DFT results

single W adatom on Cu(111) with Bi in a quarter of its top layer; r2SCAN+rVV10 (remark: this method missed its lab check on metal adatoms; functionals disagree on its spin; the added element's arrangement is assumed; one such structure, met by chance); adsorption energy from the free atom, once it has entered or rearranged the surface -5.332 eV
a single Mn adatom at an A step (with a square microfacet) of Ti(0001); PBEsol (remark: the same calculation in r2SCAN+rVV10 missed its lab check on metal adatoms; functionals disagree on its spin; one such structure, met by chance); adsorption energy from the free atom, once it has entered or rearranged the surface -4.560 eV